## an extra H atom in amorphous Ir45Ta55, in one cell, at the most stable site, with nearby atoms Ta 1.90, Ta 1.94, Ta 1.97, Ta 2.29 Å away, without zero-point energy
RPBE on rescaled r2SCAN geometries results
remark: the same calculation in r2SCAN missed its lab check on diffusion barriers; a learned potential made the glass
solution energy E_sol at the lowest-energy site (per atom, referenced to H2 gas): -0.19 eV

## additional C atom in a-Ta36Si14N50, in one cell, at the most stable site, with nearby atoms Si 1.78, Si 1.81, Ta 2.12, Ta 2.12 Å away, without zero-point energy
PBEsol on rescaled r2SCAN geometries results
remark: not checked against measurements; a learned potential made the glass
solution energy at the most stable site (per atom, from diamond): 0.51 eV

## additional N atom in a-Ta4N5, in one cell, at the most stable site, with nearby atoms Ta 2.11, Ta 2.15, Ta 2.17, Ta 2.19, Ta 2.32 Å away, without zero-point energy
PBEsol on rescaled r2SCAN geometries results
remark: not checked against measurements; the glass itself settled at a site, which makes this unsure; a most stable site has a host atom moved to another place, and a lower one may have been missed; a learned potential made the glass
solution energy E_sol at the lowest-energy site (per atom, referenced to N2 gas): -1.89 eV

## additional O atom in a-Ta50Si20N30, one cell, most stable site, distances to neighboring Ta atoms 1.98, 2.08, 2.18 and 2.33 Å, without ZPE correction
RPBE on rescaled r2SCAN geometries results
remark: not checked against measurements; the glass itself settled at a site, which makes this unsure; a learned potential made the glass
E_sol (most stable site, per atom, vs. triplet O2 gas): -2.77 eV

## additional F atom in a-Ru50Ta50, one cell, most stable site, distances to neighboring Ta atoms 2.09, 2.20, 2.30 and 2.42 Å, without ZPE correction
r²SCAN results
remark: not checked against measurements; a learned potential made the glass
solution energy E_sol at the lowest-energy site (per atom, referenced to F2 gas): -2.54 eV

## additional C atom in a-TaN, in one cell, at the most stable site, with nearby atoms Ta 2.11, Ta 2.16, Ta 2.16, Ta 2.19, Ta 2.27, Ta 2.31 Å away, without zero-point energy
PBEsol on rescaled r2SCAN geometries results
remark: not checked against measurements; a most stable site has a host atom moved to another place, and a lower one may have been missed; a learned potential made the glass
solution energy at the most stable site (per atom, from diamond): -0.55 eV

## additional H atom in a-WN, most favorable site in a single supercell, 1.03, 2.32 and 2.38 Å from nearby N atoms, zero-point energy not included
PBEsol on rescaled r2SCAN geometries results
remark: not checked against measurements; a learned potential made the glass
solution energy E_sol at the lowest-energy site (per atom, referenced to H2 gas): -0.43 eV

## an extra H atom in amorphous Ta36Si14N50, in one cell, at the most stable site, with nearby atoms Ta 1.83, Ta 1.90, N 2.24 Å away, without zero-point energy
PBEsol on rescaled r2SCAN geometries results
remark: not checked against measurements; a learned potential made the glass
solution energy E_sol at the lowest-energy site (per atom, referenced to H2 gas): -0.51 eV

## additional Cl atom in a-WSi2, in one cell, at the most stable site, with nearby atoms W 2.38, W 2.45, Si 2.92 Å away, without zero-point energy
RPBE on rescaled r2SCAN geometries results
remark: not checked against measurements; a site's energy may be too low, if the glass itself settled; a most stable site has a host atom moved to another place, and a lower one may have been missed; a learned potential made the glass
solution energy E_sol at the lowest-energy site (per atom, referenced to Cl2 gas): 1.12 eV

## additional Cl atom in a-TaN, in one cell, at the most stable site, with nearby atoms Ta 2.45, Ta 2.53, N 2.58, N 2.74, Ta 2.75, N 2.76, Ta 2.78 Å away, without zero-point energy
r²SCAN results
remark: not checked against measurements; a learned potential made the glass
solution energy E_sol at the lowest-energy site (per atom, referenced to Cl2 gas): -1.01 eV

## additional O atom in a-Ru72B28, one cell, most stable site, distances to neighboring Ru atoms 1.98, 1.98, 2.01 and 2.02 Å, without ZPE correction
PBEsol on rescaled r2SCAN geometries results
remark: not checked against measurements; a learned potential made the glass
E_sol (most stable site, per atom, vs. triplet O2 gas): -0.58 eV

## additional C atom in a-Ta4N5, in one cell, at the most stable site, with nearby atoms Ta 1.98, Ta 2.03, Ta 2.24, Ta 2.28, Ta 2.33 Å away, without zero-point energy
RPBE on rescaled r2SCAN geometries results
remark: not checked against measurements; a learned potential made the glass
solution energy at the most stable site (per atom, from diamond): -0.15 eV

## additional Cl atom in a-Ti37Al27C36, in one cell, at the most stable site, with nearby atoms Ti 2.41, Al 2.43, Ti 2.56, Ti 2.67, Ti 3.06 Å away, without zero-point energy
PBEsol on rescaled r2SCAN geometries results
remark: not checked against measurements; a learned potential made the glass
solution energy E_sol at the lowest-energy site (per atom, referenced to Cl2 gas): -1.21 eV

## additional O atom in a-TiN, averaged over supercells, no ZPE correction
r²SCAN results
remark: not checked against measurements; a most stable site has a host atom moved to another place, and a lower one may have been missed; a learned potential made the glass
E_sol (most stable site, per atom, vs. triplet O2 gas): -4.94 eV

## an extra N atom in amorphous WN, in one cell, at the most stable site, with nearby atoms W 2.00, W 2.09, W 2.17, W 2.23, W 2.33 Å away, without zero-point energy
RPBE on rescaled r2SCAN geometries results
remark: not checked against measurements; a cell of the glass isn't fully settled; a learned potential made the glass
solution energy E_sol at the lowest-energy site (per atom, referenced to N2 gas): -0.10 eV

## additional N atom in a-WSi2, in one cell, at the most stable site, with nearby atoms Si 1.78, Si 1.80, Si 1.81, W 2.24 Å away, without zero-point energy
PBEsol on rescaled r2SCAN geometries results
remark: not checked against measurements; a learned potential made the glass
solution energy E_sol at the lowest-energy site (per atom, referenced to N2 gas): -0.61 eV

## additional O atom in a-Ir45Ta55, averaged over supercells, no ZPE correction
PBEsol on rescaled r2SCAN geometries results
remark: not checked against measurements; a site's energy may be too low, if the glass itself settled; a learned potential made the glass
E_sol (most stable site, per atom, vs. triplet O2 gas): -3.54 eV

## an extra N atom in amorphous Ta2N, in one cell, at the most stable site, with nearby atoms Ta 2.10, Ta 2.11, Ta 2.15, Ta 2.17, Ta 2.20, Ta 2.22 Å away, without zero-point energy
RPBE on rescaled r2SCAN geometries results
remark: not checked against measurements; a learned potential made the glass
solution energy E_sol at the lowest-energy site (per atom, referenced to N2 gas): -1.95 eV

## additional F atom in a-Mo2C, averaged over supercells, no ZPE correction
r²SCAN results
remark: not checked against measurements; a most stable site has a host atom moved to another place, and a lower one may have been missed; a site's energy may be too low, if the glass itself settled; a learned potential made the glass
solution energy E_sol at the lowest-energy site (per atom, referenced to F2 gas): -1.97 eV

## additional H atom in a-Ru50Ta50, one cell, most stable site, distances to neighboring Ta atoms 1.95, 1.98, 1.99 and 2.03 Å, without ZPE correction
RPBE on rescaled r2SCAN geometries results
remark: the same calculation in r2SCAN missed its lab check on diffusion barriers; a learned potential made the glass
solution energy E_sol at the lowest-energy site (per atom, referenced to H2 gas): -0.06 eV

## additional H atom in a-Ti35Al15N50, one cell, most stable site, distances to neighboring Ti atoms 1.86, 1.89, 1.89 and 1.94 Å, without ZPE correction
r²SCAN results
remark: not checked against measurements; a learned potential made the glass
solution energy E_sol at the lowest-energy site (per atom, referenced to H2 gas): -0.43 eV

## additional O atom in a-Ru70Ta30, in one cell, at the most stable site, with nearby atoms Ta 2.05, Ta 2.08, Ru 2.11, Ta 2.27, Ru 2.35 Å away, without zero-point energy
RPBE on rescaled r2SCAN geometries results
remark: not checked against measurements; a learned potential made the glass
E_sol (most stable site, per atom, vs. triplet O2 gas): -2.31 eV

## additional B atom in a-Ta2N, in one cell, at the most stable site, with nearby atoms Ta 2.24, Ta 2.25, Ta 2.27, Ta 2.42, Ta 2.43, Ta 2.51, Ta 2.78 Å away, without zero-point energy
PBEsol on rescaled r2SCAN geometries results
remark: not checked against measurements; a learned potential made the glass
solution energy at the most stable site (per atom, from α-rhombohedral B): -1.72 eV

## additional H atom in a-Ta50N32O18, most favorable site in a single supercell, 2.00, 2.03 and 2.03 Å from nearby Ta atoms, zero-point energy not included
PBEsol on rescaled r2SCAN geometries results
remark: not checked against measurements; a learned potential made the glass
solution energy E_sol at the lowest-energy site (per atom, referenced to H2 gas): -0.68 eV

## additional Cl atom in a-Ru50Ta50, in one cell, at the most stable site, with nearby atoms Ta 2.48, Ru 2.49, Ta 2.49, Ta 2.51, Ta 2.59 Å away, without zero-point energy
RPBE on rescaled r2SCAN geometries results
remark: not checked against measurements; a learned potential made the glass
solution energy E_sol at the lowest-energy site (per atom, referenced to Cl2 gas): 1.22 eV

## additional H atom in a-TiSi, one cell, most stable site, distances to neighboring Ti atoms 1.86, 1.86, 1.90 and 1.91 Å, without ZPE correction
RPBE on rescaled r2SCAN geometries results
remark: not checked against measurements; a learned potential made the glass
solution energy E_sol at the lowest-energy site (per atom, referenced to H2 gas): -0.28 eV

## an extra O atom in amorphous Al60Ti40, mean over cells, without zero-point energy
r²SCAN results
remark: not checked against measurements; a learned potential made the glass
E_sol (most stable site, per atom, vs. triplet O2 gas): -4.90 eV

## additional N atom in a-Ru50Ta50, in one cell, at the most stable site, with nearby atoms Ta 2.04, Ta 2.06, Ru 2.09, Ta 2.09, Ta 2.17 Å away, without zero-point energy
r²SCAN results
remark: not checked against measurements; a learned potential made the glass
solution energy E_sol at the lowest-energy site (per atom, referenced to N2 gas): -2.03 eV

## additional F atom in a-Ti42Si8N50, most favorable site in a single supercell, 2.03, 2.10 and 2.36 Å from nearby Ti atoms, zero-point energy not included
PBEsol on rescaled r2SCAN geometries results
remark: not checked against measurements; a most stable site has a host atom moved to another place, and a lower one may have been missed; a learned potential made the glass
solution energy E_sol at the lowest-energy site (per atom, referenced to F2 gas): -4.64 eV

## an extra O atom in amorphous Mo2C, in one cell, at the most stable site, with nearby atoms Mo 2.06, Mo 2.08, Mo 2.16, Mo 2.21, Mo 2.37 Å away, without zero-point energy
RPBE on rescaled r2SCAN geometries results
remark: not checked against measurements; a learned potential made the glass
E_sol (most stable site, per atom, vs. triplet O2 gas): -1.93 eV

## additional O atom in a-Ta36Si14N50, in one cell, at the most stable site, with nearby atoms Si 1.73, Ta 2.00, Ta 2.64 Å away, without zero-point energy
RPBE on rescaled r2SCAN geometries results
remark: not checked against measurements; a learned potential made the glass
E_sol (most stable site, per atom, vs. triplet O2 gas): -3.34 eV

## additional O atom in a-Ti35Al15N50, in one cell, at the most stable site, with nearby atoms Al 1.81, Ti 1.96, Ti 2.22, Ti 2.31 Å away, without zero-point energy
PBEsol on rescaled r2SCAN geometries results
remark: not checked against measurements; a learned potential made the glass
E_sol (most stable site, per atom, vs. triplet O2 gas): -5.00 eV